DFT results

The reaction Ru(tmm)(CO)3 → Ru(tmm)(CO)2* + CO (Ru(tmm)(CO)3 = tricarbonyl(trimethylenemethane)ruthenium) at a full inhibitor layer of pivalic acid (bound by tBuCOOH + OH* → C5H9O2* + H2O; 0.7 per nm²) on SiOCH model surface of methylated a-SiO$_{2}$ (2.8 Si-CH$_{3}$/nm², 1.4 OH/nm²) (lateral cell area: 1.45 nm²) was studied in HSE06-D3(BJ)//r2SCAN+rVV10 (remark: not checked against measurements; one patch of a glass that a learned potential made; the slab may have a lower form), where its reaction energy to the fully separated products, referenced to the separated reactants equals 1.25 eV.
the reaction Ni(tmeda)(CH3)Cl* + H* → Ni(tmeda)Cl* + CH4* on Al/Ni-terminated NiAl(110) (tmeda: tetramethylethylenediamine) was studied in RPBE//rev-vdW-DF2 (remark: this method puts whole depositions too far uphill; a bond is so stretched that an adsorbate may be little more than its pieces), where its reaction energy at infinite separation of the adsorbed species equals -1.38 eV.
Within optB88-vdW//rev-vdW-DF2, the reaction RuF* → Ru* + F* on Ru(0001) precovered with 7.9 SiF per nm² (simulation cell of 1.02 nm² in the surface plane) (remark: this method puts whole depositions too far uphill; the layer rearranges into a lower form than its reference; the layer has a lower arrangement that the search missed; the search may have missed a lower arrangement of the layer) is found to have a reaction energy at infinite separation of the adsorbed species of -0.04 eV.
The reaction O-H* + Zr(NMe2)4 → O-Zr(NMe2)3* + HNMe2 (Zr(NMe2)4 = tetrakis(dimethylamido)zirconium) on Cu$_{2}$O(100) slab with 5.6 bridge-bonded OH per nm² (native Cu oxide model) (lateral cell area: 1.43 nm²) was studied in r2SCAN+rVV10 (remark: not checked against measurements), where its reaction energy from the separated reactants to the adsorbed products equals -2.41 eV, its reaction energy to the fully separated products, referenced to the separated reactants equals -1.78 eV and its desorption energy E$_{des}$ of the gas-phase product equals 0.62 eV.